Computed values

Within PET-MAD-S 1.6 (machine-learned potential), the Pb_Ga defect in Mg2RhGa [No. 194] (sublattice concentration 1/8) is found to have a substitution energy E_sub of 0.92 eV. The Ag_Hg defect in Ca2HgSn [No. 225] (sublattice concentration 1/8) was studied in SCAN (remark: doubtful: it includes the strain energy of another functional's geometry), where its substitution energy E_sub equals 0.58 eV. The Sn_Ga defect (site 2 of 2) in Ga2AlB2As5 [No. 160] (sublattice concentration 1/6) was studied in r2SCAN+D3(BJ) (remark: doubtful: it includes the strain energy of another functional's geometry), where its substitution energy E_sub equals 1.97 eV. Within r2SCAN meta-GGA, the Hg_Ga defect in BaGaAl [No. 129] (sublattice concentration 1/8) is found to have a substitution energy E_sub of 0.29 eV. Within r2SCAN+SOC, Pd substituting for Cu (site 1 of 2) in Cu6ZnGa [P-6m2] (1 in 18) is found to have a substitution energy E_sub of -0.68 eV. Within PET-MAD-S 1.6 (machine-learned potential), the Al_Pt defect in moncheite (PtTe2) (sublattice concentration 1/9) is found to have a substitution energy E_sub of 0.26 eV. The Ti_Ga defect in 2H β-GaSe (sublattice concentration 1/16) was studied in r2SCAN+D3(BJ)-ATM (remark: doubtful: it includes the strain energy of another functional's geometry), where its substitution energy E_sub equals 0.54 eV. Within optB86b-vdW, the Hg_Au defect in fischesserite Ag3AuSe2 (sublattice concentration 1/4) (remark: doubtful: it includes the strain energy of another functional's geometry) is found to have a substitution energy E_sub of 0.42 eV. Within DFT (PBEsol), the In_Si defect in Co2HfSi2 [No. 139] (sublattice concentration 1/10) is found to have a substitution energy E_sub of 3.23 eV. Within N12, the Cd_Zn defect in Cu2ZnSiSTe3 [No. 8] (sublattice concentration 1/4) is found to have a substitution energy E_sub of 0.10 eV. Within MS-B86bl, the Pt_Pd defect in SrMgPdAg [No. 160] (sublattice concentration 1/8) (remark: doubtful: it includes the strain energy of another functional's geometry) is found to have a substitution energy E_sub of -0.30 eV. Within HSE06 hybrid DFT, the Hg_Cd defect in Ag2CdSiSe3Te [No. 8] (sublattice concentration 1/4) (remark: doubtful: it includes the strain energy of another functional's geometry) is found to have a substitution energy E_sub of 0.82 eV.